1. Li$_2$CaBeN$_2$ (Pnnm): AFQMC on cohesion (against r2SCAN) AFQMC correction to the cohesive energy -0.08 eV per atom
2. Ir$_3$AsS$_4$ (Cc): DFT-HSE06 theoretical E$_g$ 1.6 eV
3. ReCo (Pmma): DFT-PBE atomic volume 13 Å^3/atom
4. defect chalcopyrite CdAl$_2$S$_4$: an optimally tuned hybrid with spin-orbit coupling theoretical E$_g$ 4.9 eV [lab value: band gap 4.2 eV (tetragonal, approximate)]
5. YAu2Cd (Fm-3m): DFT-r2SCAN atomic volume 21 Å^3/atom
6. Hf$_3$Zr$_2$BSb$_3$ (P6$_3$/mcm), compare: elements: DFT (LDA) LDA equilibrium volume 18.69 Å^3/atom, E$_{form}$ calculated within the LDA -0.773 eV per atom
7. FrGdV$_2$O$_7$ (R3m): DFT-r2SCAN heat of formation -2.9 eV per atom
8. Sc$_3$TiFe$_2$Si$_4$ (Cm): DFT-PBE atomic volume 16 Å^3/atom
9. LiMnVO$_4$ (Cmcm): r2SCAN+U min(donor d weight at VB edge, acceptor d weight at CB edge) 52 %
10. Nb2V2O7F5 (P1): r2SCAN+rVV10 max. atomic moment 0.60 μB, magnetization 0.00 T, energy change from FM to the most stable non-FM ordering -9 meV per magnetic atom
11. H₇La₂Mn (R3̄m): DFT-HSE06 theoretical minimum direct band gap 2.45 eV
12. Cs$_5$V$_3$F$_{11}$ (C2/m): r2SCAN+U atomic volume 20 Å^3/atom